Calculated properties

* Na3CdSbSe4 (#14): r2SCAN+rVV10 electron effective mass 0.52 m₀
* ZnMnF4 (#9): r2SCAN+U electron effective mass 0.49 m₀
* BaBiF7 (#205): DFT-r2SCAN electron effective mass 0.87 m₀
* Ce3PuO8 (#166): DFT-r2SCAN electron effective mass 14.00 m₀
* Cu2HfS3 (#11): r2SCAN+rVV10 electron effective mass 0.74 m₀
* BaCrSn2Cl8 (#2): r2SCAN+U+rVV10 electron effective mass 3.90 m₀
* LaZnSbO (P4/nmm): DFT-r2SCAN electron effective mass 0.19 m₀
* Sn2VF8 (#12): r2SCAN+U+rVV10 electron effective mass 40.00 m₀
* Tl3MnIn3Br8 (R-3m): r2SCAN+U+rVV10 electron effective mass 0.30 m₀
* LiPTeO5 (P-1): DFT-r2SCAN electron effective mass 1.90 m₀
* NaScBr3 (#2): r2SCAN+rVV10 electron effective mass 14.00 m₀
* BaPtCm2O5 (#127): DFT-r2SCAN electron effective mass 3.50 m₀